First-principles data

At the Hartree-Fock level, scheelite-type barium tungstate (started as I41/a) shows a calculated minimum direct band gap of 14.57 eV.

According to PBEsol, Be₃S₅Zn₂ (space group R3m) has a calculated minimum direct band gap of 3.099 eV.

At the HSE06 level, ordered Cd₀.₇₅Hg₀.₂₅Te (space group R3m) (+0.75% uniaxial strain along [1-100]) shows a calculated minimum direct band gap of 0.886 eV, an elastic strain energy of 0.264 meV atom⁻¹ and a uniaxial normal stress (compression negative) of 0.320 GPa. Measurements on Cd0.75Hg0.25Te (alloy, F-43m) find an optical gap of 1.15 eV (film, electrodeposited as x = 0.72, annealed at 300 C with Hg loss, optical absorption).

At the revTPSS level, AlIn₃P₃Sb (space group Pmm2) (+3% biaxial strain in the (100) plane, other dimensions held) shows a calculated minimum direct band gap of 0.192 eV.

At the HISS level, Ba₃Mg₂S₆Sr (space group Cm) shows a calculated minimum direct band gap of 3.699 eV.

According to HSE06, ordered Mg₀.₇₅Zn₀.₂₅O (space group Pmmm) (-2% uniaxial strain along [010]) has a calculated minimum direct band gap of 5.525 eV.

According to HSE06, FH₃K₂Mg (space group Immm) (at 4.5 GPa) has a calculated minimum direct band gap of 5.322 eV.

At the r²SCANh level, O₄SbY (space group I4₁/amd) shows a calculated minimum direct band gap of 4.150 eV.

According to HSE06, FeRuSnZr (space group F-43m) (+1.6% uniaxial strain along [110]) has a calculated minimum direct band gap of 1.183 eV.

According to HSE06, NaSr2TlCl6 (space group R3) has a calculated minimum direct band gap of 5.412 eV.

According to HSE06, F₃Na₃O₃W (space group R3) has a calculated minimum direct band gap of 6.450 eV, a shear modulus (VRH average) of 25.80 GPa, a VRH Young's modulus of 65.49 GPa, an elastic tensor component C11 of 89.47 GPa, an elastic tensor component C12 of 34.93 GPa and an elastic tensor component C13 of 27.74 GPa.

At the HISS level, Cu2HgSiSTe2Se (space group Cm) (+1.2% shear strain between [001] and [010]) shows a calculated minimum direct band gap of 1.342 eV, an elastic strain energy of 0.322 meV atom⁻¹ and a shear stress of 0.353 GPa.